r2SCAN+rVV10 run on Pt7Ag (space group Fm-3m, #225) finished: calculated energy gap = 0.00 eV
r²SCAN run on BaSr3Pt4Te4 (space group C2/m, #12), +1% uniaxial deformation along [010], cell otherwise fixed finished: average nearest-neighbour interatomic distance = 2.923 angstrom, smallest first-neighbour distance of barium = 3.487 angstrom, d_max from Ba to its first coordination shell = 3.539 angstrom
SevenNet-0 (machine-learned potential) run on V7Rh6 (space group R-3m) finished: volume = 14.6 Å3/atom
PET-MAD-S 1.6 (machine-learned potential) run on SnGeSe (space group P4/nmm, #129) finished: heat of formation = 0.11 eV per atom
SevenNet-l3i5+D3(BJ) (machine-learned potential) run on COSe (space group R3m), +3% biaxial strain in the (10-10) plane finished: E(ε) − E(0) = 1.414 meV/atom, mean in-plane stress σ∥ (positive = tensile) = 0.210 GPa
HSE06 run on Zn2CdS3 (space group Cmc2_1, #36) finished: calculated energy gap = 2.86 eV
LDA run on C6H6F8O6 (space group C2/c) finished: CBM effective mass = 3.37 m_0
HSE06+D3(BJ) run on ordered W0.5Mo0.5S2 (space group Cmm2, #35) (remark: doubtful: it includes the strain energy of another functional's geometry) finished: heat of formation = -1.01 eV per atom
GGA-PBEsol run on Ru3Mo4 (space group I4/mmm, #139) finished: electronic density of states near the Fermi level (within about 0.2 eV) = 1.274 states/eV per atom
GGA-PBEsol run on B2PAs (space group I-42d, #122) finished: bulk modulus B0 = 155 GPa
r²SCAN run on Zn2VSe4 (space group I-4, #82), (001) biaxial strain, ε = -1.2% finished: (001) out-of-plane strain = 1.389 %
MACE-MPA-0 (machine-learned potential) run on ScCo2Ga (space group Cmcm, #63) (remark: doubtful: it relaxed to a cell whose proportions differ from the given one's by over 8%) finished: heat of formation = -0.27 eV per atom